First-principles data

With r2SCAN, we obtain for an O atom (bonded to 2 In, 1 Ga and 1 Zn at 1.87 to 2.20 Å) in amorphous In-Ga-Zn oxide (In:Ga:Zn = 3:2:1) (defect-free, quenched sample 8) (remark: such values missed their lab check; a learned potential made the glass) a nuclear quadrupole coupling constant C_Q of ¹⁷O of -2.78 MHz and an EFG asymmetry parameter η of 0.78. Calculations on an O atom (bonded to 3 Ga; 3.33 Å from the defect) at interstitial H (charge -1; as a hydroxyl; nearest metals Ga at 2.3 Å, Ga at 2.5 Å, In at 2.5 Å, In at 3.2 Å and In at 3.2 Å) in amorphous In-Ga oxide (In:Ga = 1:1) with HSE06 on r2SCAN geometries (remark: such values missed their lab check; a learned potential made the glass; metals trap two of the electrons, and in HSE06 such forms are almost never as stable as charge +1; includes a lasting rearrangement of the glass) yield a nuclear quadrupole coupling constant C_Q of ¹⁷O of 6.94 MHz. Calculations on gaseous WBr5 (name: tungsten pentabromide) with binary-encounter-Bethe (BEB) theory on G0W0 levels//ωB97X-D3(BJ) (remark: not checked against measurements) yield a maximum total ionisation cross section by electron impact of 26.9 Å² and an electron energy at the peak of the ionisation cross section of 60 eV. Calculations on Cu substituting for Ta at the (10-12) twin boundary in WC-type TaN (one solute atom per 0.69 nm²) with r2SCAN (remark: not checked against measurements) yield a lowest segregation energy, referenced to a substitutional site in bulk TaN (negative values favour segregation) of -1.90 eV. Calculations on Ga-vacancy defect near the interface of a pseudomorphically strained Al0.25Ga0.75N epilayer on GaN(0001) (1.0 Å into GaN off interface 1, the Ga polar face (0001) of GaN abutting Al0.25Ga0.75N, 4 N bonds, Fermi level at the valence-band edge of GaN, Ga referenced to α-Ga) with HISS (remark: one site in one model; the defect moves or rebonds away from this site; a hybrid's energy for a metal is a doubtful reference; not checked against measurements) yield a defect formation energy E_f for q = +3 of 5.03 eV and a defect formation energy E_f for q = +2 of 6.44 eV. Calculations on Mo on Ge's site in Ge4SeS3 (space group P-1) (an ordered alloy, on the 2i site with 3 S neighbours at a mean 2.44 Å) with r2SCAN+rVV10 yield a nearest-neighbour Mo–S distance, charge state -2 of 2.43 Å and an off-center distance of the Mo dopant, charge state -2 of 0.86 Å. With RPBE//r2SCAN+rVV10, we obtain for the reaction O-H* + GeCl4 + NH3 → O-GeCl3* + NH3·HCl (first ligand exchange) on α-cristobalite SiO2(101) surface with 4.9 single silanol groups/nm² (lateral cell size 1.63 nm²) (remark: r2SCAN+rVV10 missed its lab check on barriers) an E_act (adsorbed reactants → TS) of 0.39 eV, an energy of the activated complex with the isolated reactants taken as zero of 0.24 eV and a transition-state energy relative to the adsorbed products of 0.46 eV. With RPBE on rescaled r2SCAN geometries, we obtain for an excess fluorine atom in a-W4N (single-cell value, strongest binding site, W neighbor distances 2.12/2.17/2.28 Å, w/o ZPE) (remark: not checked against measurements; a cell of the glass isn't fully settled; a learned potential made the glass) a solution energy per atom at the most stable site relative to F2 gas of -1.97 eV. With LAK ΔSCF on r2SCAN geometries, we obtain for a Ti atom (bonded to 1 H at 2.04 Å, 3 N at 2.07 to 2.10 Å and 2 O at 2.16 to 2.38 Å; bonded to the added H; in the electrode's outer plane that the polarization points away from) at H on O's site (1.2 Å outside the electrode's outer plane that the polarization points away from) in a stack of orthorhombic Hf0.5Zr0.5O2 sandwiched between two TiN(111) electrodes with 5.6 extra O/nm² (remark: atoms' shifts narrowly missed their lab check; one small model of the interface; the oxide has a head-to-head domain wall) a Ti 2p3/2 BE (vs. E_F, calibrated to one measured line) of 454.56 eV and an E_B(Ti 2p) − mean E_B(Ti 2p, defect-free electrode interior) of -0.46 eV. With rev-vdW-DF2, we obtain for CH3(ad) on a Ru(10-15) slab preloaded with 1.8 C5H4Et groups per nm² (lateral cell area: 1.69 nm²) (remark: this method missed its lab check on clean surfaces) a surface binding energy of the adsorbate, E_b (negative if bound) of -2.49 eV. With ωB97M-V/SMD//B3LYP-D4, we obtain for TS1 for Si-Ge cleavage of Si(OH)2F-GeH3 (SiGe cluster model) by aqueous F⁻ (3 further explicit waters, etchant at 1 mol/L, associative path; at this point: Si-F forms) a WBI(Si–Ge_leaving) of 0.88, an IAO partial charge of the central Si of 1.61 e, an intrinsic atomic orbital (IAO) charge of the departing germanium of 0.13 e and a WBI of the forming Si–F bond of 0.15. With r2SCAN, we obtain for a Ga atom (neighbours O at 1.80, 1.85 and 1.86 Å; nearest metal Zn at 2.81 Å; 1.59 Å from the defect) with the most spin in its sphere at an O vacancy with one H 2.0 Å away (charge 0; as H on metal; the missing O was bonded to 2 Ga and 1 Zn; the metals nearest to the vacant site are Ga at 1.6 Å, Zn at 2.1 Å, Ga at 2.3 Å, Ga at 3.1 Å and Zn at 3.1 Å) in amorphous In-Ga-Zn-O (In:Ga:Zn = 1:2:1) (remark: a learned potential made the glass; this form is never the stable one in HSE06) a s-like net spin within the atom's PAW radius of 0.076 electrons, a l = 1 projected spin population in the atom's PAW augmentation sphere of 0.107 electrons and a d contribution to the atomic spin moment inside the PAW sphere of 0.012 electrons. With rev-vdW-DF2, we obtain for Pt(cyclo-C(CH2)CHCHCHCH)* → Pt* + cyclo-C(CH2)CHCHCHCH* on Pt(111) (remark: this method puts whole depositions too far uphill; an adsorbate's ring lies on the surface, and has nearly left its metal) a reaction energy relative to isolated adsorbed species, without coadsorbate interactions of -0.10 eV. Calculations on loss of the CF3C(O)CC(CF3)O ligand from adsorbed Rh(CF3C(O)CC(CF3)O)(CO)2, giving Rh(CO)2* + CF3C(O)CC(CF3)O*, on Rh(111) with RPBE//rev-vdW-DF2 (remark: the saddle has no imaginary mode on a rigid slab; the barrier may be far too high, as the path may not begin at the reactant's lowest pose) yield a forward activation barrier from the adsorbed reactant of 0.12 eV. Calculations on OH⁻-induced splitting of AlCl2(H2O)-NHAl(OH)2(H2O) (AlN model cluster) at its Al–N bond under aqueous conditions (3 more waters included explicitly, 1 mol dm⁻³ etchant, proceeds by hydrolysis) with ωB97M-V/SMD//B3LYP-D4 (remark: this method missed its lab check; the metal has fewer neighbors than in many solids, so may react far more easily than its film; the metal may hold too few waters; ωB97M-V's barriers on metals are below measured ones; forms with a further bridge, which can be much lower, were left out) yield a Δ‡G at 25 °C (greatest increase from the reactants or any preceding local minimum) of 38.7 kJ/mol and a log10 k (Eyring, per bond, k in s⁻¹, 25 °C, 1 M etchant) of 6.0. Calculations on ZrBr2(ads) → ZrBr(ads) + Br(ads) on Al-terminated D023-ZrAl3(110) with rev-vdW-DF2 (remark: this method puts whole depositions too far uphill) yield a reaction energy relative to isolated adsorbed species, without coadsorbate interactions of 0.09 eV.